{"formula": "SSe2TeZn4", "sg": "I-42m, No. 121", "xc": "r2SCAN + spin-orbit coupling", "undoped carriers of each sign (900 K) [per cm³]": 3.7e+14}
{"formula": "GeNiS3", "sg": "C2/m, No. 12", "xc": "r2SCAN + spin-orbit coupling", "remark": "The undoped crystal's own electrons and holes change the coefficient by 10 μV/K or more up to 10¹⁹ per cm³ at 900 K, and the second set's often at heavier doping and lower temperature too. Those values, of which some even have their sign reversed, hang on the gap, and on giving electrons and holes the same relaxation time. r2SCAN usually makes a gap too narrow", "undoped carriers of each sign (600 K) [per cm³]": 2.2e+16, "undoped carriers of each sign (900 K) [per cm³]": 1.3e+18}
{"formula": "CaMgTe2", "sg": "R-3m, No. 166", "xc": "r2SCAN + spin-orbit coupling", "undoped carriers of each sign (900 K) [per cm³]": 5.1e+14}
{"formula": "CdIn2Se4", "sg": "I-42m", "xc": "r2SCAN + spin-orbit coupling", "undoped carriers of each sign (600 K) [per cm³]": 2.7e+14, "undoped carriers of each sign (900 K) [per cm³]": 2.4e+16}
{"formula": "Cu2Se3SiTeZn", "sg": "Cm, No. 8", "xc": "r2SCAN + spin-orbit coupling", "remark": "The undoped crystal's own electrons and holes change the coefficient by 10 μV/K or more up to 10¹⁸ per cm³ at 600 K and up to 10¹⁹ at 900 K, and the second set's often at heavier doping and lower temperature too. Those values, of which some even have their sign reversed, hang on the gap, and on giving electrons and holes the same relaxation time. r2SCAN usually makes a gap too narrow. HSE06 gives these bands a gap of 1.27 eV", "undoped carriers of each sign (600 K) [per cm³]": 4.1e+16, "undoped carriers of each sign (900 K) [per cm³]": 8.6e+17}
{"formula": "β-silver selenide", "xc": "HSE06 + spin-orbit coupling", "undoped carriers of each sign (300 K) [per cm³]": 5.9e+18, "undoped carriers of each sign (600 K) [per cm³]": 1.4e+19, "undoped carriers of each sign (900 K) [per cm³]": 2.6e+19}
{"formula": "silver bismuth telluride", "sg": "R-3m, No. 166", "xc": "HSE06 + spin-orbit coupling", "undoped carriers of each sign (300 K) [per cm³]": 9.1e+17, "undoped carriers of each sign (600 K) [per cm³]": 1.6e+19, "undoped carriers of each sign (900 K) [per cm³]": 5.8e+19}
{"formula": "BaIn4Ir", "sg": "Pmma, No. 51", "xc": "r2SCAN + spin-orbit coupling", "remark": "The undoped crystal's own electrons and holes change the coefficient by 10 μV/K or more up to 10²⁰ per cm³ at 300 K, up to 10²¹ at 600 K and up to 10²¹ at 900 K, and the second set's often at heavier doping and lower temperature too. Those values hang on the overlap, and on giving electrons and holes the same relaxation time. HSE06 gives these bands no gap", "undoped carriers of each sign (300 K) [per cm³]": 3e+21, "undoped carriers of each sign (600 K) [per cm³]": 3e+21, "undoped carriers of each sign (900 K) [per cm³]": 3e+21}